Simulation summary

Crystal; Method; Calculated lowest direct band-gap energy E_dir [eV]
chalcopyrite InAuS2; HSE06; 0.327